Formula, Space group, System, Functional, Remark, Result
orthorhombic NiSi, Pnma, "MnP structure with b < a < c, under uniaxial tensile stress in the [100] direction", DFT (r2SCAN), "past the peak, where the crystal may have given way", interatomic distance for the most elongated Ni–Ni neighbor pair under 4.4% tensile strain 2.756 Å
cubic AlNi, Pm-3m, "(123)[-1-11] shear loading, all other σ_ij = 0", DFT (r2SCAN), -, length of the most stretched Ni–Ni bond at 17.5% shear strain 3.194 Å; length of the most stretched Ni–Ni bond at 21% shear strain 3.262 Å; length of the most stretched Ni–Ni bond at 24.5% shear strain 3.329 Å; length of the most stretched Ni–Ni bond at 28% shear strain 3.394 Å; length of the most stretched Ni–Ni bond at 29.8% shear strain 3.425 Å; length of the most stretched Ni–Ni bond at 31.5% shear strain 3.456 Å